Computed values

crystal & space group & method & remark & energy of mixing from BaIrPtO6 and BaIrPtS6 in the P312 structure [meV/atom] \\
\hline
BaIrPtS4O2 & C2 & optB86b-vdW & doubtful: it includes the strain energy of another functional's geometry & -20.49 \\
BaIrPtS5O & P1 & GGA-PBEsol & doubtful: the cell and its end members may not have kept one structure & -34.49 \\